Task: estimate the harmonic transition-state theory on optB88-vdW//rev-vdW-DF2 result for the elementary step cyclo[CH(SiI)CHCHCHCH]_ads → cyclo[CH(Si)CHCHCHCH]_ads + I_ads at the Si-terminated Mo5Si3(110) surface (remark: the same calculation in rev-vdW-DF2 missed its lab check on barriers; the barrier may be far too high, as the path may not begin at the reactant's lowest pose).
Answer: base-10 logarithm of the per-site reverse rate constant in s⁻¹ at 300 °C and unit coverages 2.8

Task: estimate the harmonic transition-state theory on rev-vdW-DF2 result for the reaction Ru(acac)2(CO)2* → Ru(acac)(CO)2* + acac* on Ru(0001) (acac: acetylacetonate) (remark: this method missed its lab check on barriers; a ligand is bound by another atom than usual; DFT didn't follow the whole path).
Answer: base-10 logarithm of the per-site reverse rate constant in s⁻¹ at 300 °C and unit coverages -7.0

Q: What does harmonic transition-state theory on r2SCAN+rVV10//rev-vdW-DF2 give for SiH2I2* dissociating to SiH2I* + I* on Ni/Si-terminated NiSi(111) at 1.9 Me-amd/nm² (1.54 nm² cell, Me-amd: N,N'-dimethylacetamidinate) (remark: the same calculation in rev-vdW-DF2 missed its lab check on clean surfaces' barriers; the layer rearranges into a higher form than its reference, and a lower one may exist; the saddle has no imaginary mode on a rigid slab; the search may have missed a lower arrangement of the layer; the barrier may be too low, as DFT didn't follow the whole path; may be too fast, as any rise to the separated fragments isn't counted)?
A: The base-10 logarithm of the per-site reverse rate constant in s⁻¹ at 300 °C and unit coverages is -2.5.

Task: estimate the harmonic transition-state theory on r2SCAN+rVV10//rev-vdW-DF2 result for the surface step H2* → 2 H* over Al-terminated Al3Ta(110) carrying 6.5 I per nm² (in-plane cell area 1.4 nm²) (remark: the same calculation in rev-vdW-DF2 missed its lab check on clean surfaces' barriers; the surface itself rearranges; the layer rearranges into a lower form than its reference; the layer has a lower arrangement that the search missed; the layer rearranges into a higher form than its reference, and a lower one may exist; the saddle is mainly another motion than the bond's breaking).
Answer: base-10 logarithm of the per-site reverse rate constant in s⁻¹ at 300 °C and unit coverages 1.7

Task: estimate the harmonic transition-state theory on RPBE//rev-vdW-DF2 result for the elementary step N2H4* + F* ⟶ NH2NH* + HF* on F-precovered Ir(211) at 12.8 F per nm² (in-plane cell area 1.09 nm²) (remark: the layer rearranges into a higher form than its reference, and a lower one may exist; an adsorbed state may be short-lived).
Answer: base-10 logarithm of the per-site reverse rate constant in s⁻¹ at 300 °C and unit coverages 4.1

Task: estimate the harmonic transition-state theory on r2SCAN+rVV10//rev-vdW-DF2 result for the reaction Ru(CH3CH(CH2)CH3)F4* → RuF4* + CH3CH(CH2)CH3* on Al/Ru-terminated RuAl(110) (remark: the same calculation in rev-vdW-DF2 missed its lab check on barriers; the energy of spin polarization is rev-vdW-DF2's; the slab's lower magnetic state isn't used).
Answer: base-10 logarithm of the per-site reverse rate constant in s⁻¹ at 300 °C and unit coverages -6.4

Q: What does harmonic transition-state theory on optB88-vdW//rev-vdW-DF2 give for the elementary step SiH2I2* → SiH2I* + I* on the Co/Si-terminated CoSi(100) surface precovered by 0.6 iPr-dad nm⁻² (1.56 nm² cell, iPr-dad: 1,4-diisopropyl-1,4-diazabutadiene) (remark: the same calculation in rev-vdW-DF2 missed its lab check on clean surfaces' barriers)?
A: The base-10 logarithm of the per-site reverse rate constant in s⁻¹ at 300 °C and unit coverages is 6.3 and the log10(reaction probability per collision from the gas) at 300 °C, site blocking by the layer ignored is 0.0.

Q: What does harmonic transition-state theory on RPBE//rev-vdW-DF2 give for the reaction MoO(EtCp)* → Mo(EtCp)* + O* on Mo(110) (remark: an adsorbate's ring lies on the surface, and has nearly left its metal)?
A: The base-10 logarithm of the per-site reverse rate constant in s⁻¹ at 300 °C and unit coverages is 11.4.

Q: What does harmonic transition-state theory on rev-vdW-DF2 give for the reaction Zr(N(CH3)2)3(Cp)* + H* → Zr(N(CH3)2)3* + CpH* on Al-terminated D023-ZrAl3(110) (remark: this method missed its lab check on barriers; a lower path, on which other bonds change too, may exist)?
A: The base-10 logarithm of the per-site reverse rate constant in s⁻¹ at 300 °C and unit coverages is -3.3.

Task: estimate the harmonic transition-state theory on r2SCAN+rVV10//rev-vdW-DF2 result for the elementary reaction SiHCl3* → SiHCl2* + Cl* on the Si-terminated (111) surface of C54-phase TiSi2 at a preadsorbed I coverage of 5.9 nm⁻² (in-plane cell area 1.36 nm²) (remark: the same calculation in rev-vdW-DF2 missed its lab check on clean surfaces' barriers; the surface itself rearranges; an adsorbed state may be short-lived; the layer has a lower arrangement that the search missed; only an estimate, as no saddle converged).
Answer: base-10 logarithm of the per-site reverse rate constant in s⁻¹ at 300 °C and unit coverages -1.2

Task: estimate the harmonic transition-state theory on r2SCAN+rVV10//rev-vdW-DF2 result for the reaction Si2H6* → SiH3SiH2* + H* on Si-terminated IrSi(011) (axes b < a < c) precovered with 4.4 PF3 per nm² (in-plane cell area 1.57 nm²) (remark: the same calculation in rev-vdW-DF2 missed its lab check on clean surfaces' barriers; the surface itself rearranges; a bond is so stretched that an adsorbate may be little more than its pieces; the saddle has no imaginary mode on a rigid slab).
Answer: base-10 logarithm of the per-site reverse rate constant in s⁻¹ at 300 °C and unit coverages 5.1

Task: estimate the harmonic transition-state theory on r2SCAN+rVV10//rev-vdW-DF2 result for CH3N* → CH3* + N* on Si/Ti-terminated Ti5Si3(0001) (remark: the same calculation in rev-vdW-DF2 missed its lab check on barriers; run without spin, with rev-vdW-DF2's change with spin added; the program warned about an electronic state; an adsorbed atom has sunk below the surface).
Answer: base-10 logarithm of the per-site reverse rate constant in s⁻¹ at 300 °C and unit coverages -25.1